First-principles data

* HfZrTi2S8 (Pm, No. 6): GLLB-SC (remark: doubtful) directionally averaged hole effective mass (harmonic mean) 0.682 m_0
* In5GaN6 (P31m, No. 157): GFN1-xTB (tight binding) mean atomic volume 16.5 Å³ per atom